Calculated properties

Within scalar-relativistic CCSD(T), an isolated pair of neutral Li and Pb atoms (lowest electronic state found, classical scattering by the repulsive part of the potential, by centre-of-mass energy) (remark: not checked against measurements) is found to have a diffusion cross section at 100 eV of 2.46 Å², a diffusion cross section at 300 eV of 1.31 Å², a diffusion cross section at 1000 eV of 0.574 Å² and a diffusion cross section at 3000 eV of 0.241 Å². Within ωB97M-V/SMD//B3LYP-D4, In-O bond breaking by H₂O₂(aq), without O-O scission, in In₂O₃ modeled as an In(OH)F(H₂O)-OIn(OH)₂(H₂O) cluster (3 further explicit waters, etchant at 1 mol/L, a path on which the metal first binds the new group) (remark: this method missed its lab check; includes the metal's uptake of water; the metal may hold too few waters; forms with a further bridge, which can be much lower, were left out) is found to have a ΔGRC relative to isolated reactants (T = 25 °C) of -42.8 kJ mol⁻¹, a free energy of the In–O bond-forming transition state TS1 relative to the isolated reactants at 25 °C of -11.3 kJ mol⁻¹, a G(first intermediate) − G(separated reactants) at 25 °C (intermediate with the bond intact and a new non-water group on the metal) of -35.8 kJ mol⁻¹, a Gibbs free energy change at 25 °C from the separated reactants to the second intermediate, with the bond intact and a new non-water ligand on the metal center of -49.0 kJ mol⁻¹, a Gibbs free energy of TS3 (In-O bond cleavage and H transfer) relative to the separated reactants at 25 °C of 4.3 kJ mol⁻¹ and a ΔG of the product complex vs. separated reactants (25 °C) of -20.3 kJ mol⁻¹. CCHCHC(C)C* → CCHCHCC* + C* on Ir(211) was studied in rev-vdW-DF2, where its C–C distance at the transition state (breaking bond) equals 2.27 angstrom, its TS imaginary mode frequency with a frozen slab (absolute value) equals 247 cm⁻¹, its net adsorbate charge at the transition state from Bader analysis equals -0.91 e and its ZPE correction to the forward barrier equals -0.06 eV. planar-constrained hexagonal h-Al₀.₆₇Sc₀.₃₃N with 4.17% of the cations replaced by Lu (stress-free, one quasi-random Al30Sc16Lu2N48 cell) was studied in HSE06 on r2SCAN+rVV10 geometries (remark: not checked against measurements), where its valence band offset relative to the wurtzite phase (anion-aligned) equals 1.32 eV and its lowest unoccupied level relative to that of the wurtzite phase, aligned at the anions equals -0.70 eV. Within scalar-relativistic Hartree-Fock, a neutral As atom interacting with a neutral La atom in vacuum (lowest electronic state found, head-on collision, by centre-of-mass energy) (remark: not checked against measurements) is found to have a minimum approach distance at an energy of 1 eV of 2.147 angstrom, a minimum approach distance at an energy of 3 eV of 2.018 angstrom, a minimum approach distance at an energy of 10 eV of 1.787 angstrom, a minimum approach distance at an energy of 30 eV of 1.526 angstrom, a minimum approach distance at an energy of 100 eV of 1.210 angstrom and a minimum approach distance at an energy of 300 eV of 0.928 angstrom. Within HSE06 hybrid DFT, ordinary oxygen site in the vicinity of the interface of amorphous HfO₂ on amorphous InGaZnO₄ (0.7 Å into the amorphous HfO2 from interface 2, total charge +1, reaction: O-H → H on another O, sought towards the channel's middle) (remark: one path at one site in one model; the reactants have a lower arrangement; not checked against measurements) is found to have a forward activation energy of 0.12 eV and a reaction energy of -0.56 eV. Within HSE06-D3(BJ)//r2SCAN+rVV10, the etch step (*N)2(*NH)Si(OH) + H2O(g) → (*N)2Si(OH)2···*NH2 (H2O adding across the Si-N back bond (to *NH), with a neighbouring group of the surface as the proton's relay) on β-Si₃N₄(0001) slab capped with 6.0 OH/nm² and 6.0 NH/nm² (1.50 nm² cell) (remark: r2SCAN+rVV10 missed its lab check on barriers; the surface is metastable, as it has a lower form) is found to have a ΔE‡ relative to the adsorbed reactants of 1.89 eV, a barrier height relative to the separated reactants of 1.31 eV and an energy barrier for the reverse reaction of 0.29 eV. Within r2SCAN meta-GGA, an O atom (bonded to 2 In and 1 Ga; 3.56 Å from the defect) at an O vacancy (charge +2; the missing O was bonded to 2 In and 1 Ga; nearest metals In at 2.2 Å, In at 2.4 Å, Ga at 2.8 Å, Ga at 3.1 Å and Ga at 3.4 Å) in amorphous In-Ga-O with In:Ga = 1:1 (remark: not checked against measurements; a learned potential made the glass; includes a lasting rearrangement of the glass; without the cell's charged background, about 0.2 eV higher per unit of positive charge; with the core hole its sign may differ) is found to have an O 1s binding energy shift without final-state effects, relative to the O average in the defect-free film of 0.16 eV and a defect-induced initial-state shift in the O 1s binding energy of the same atom of 0.19 eV.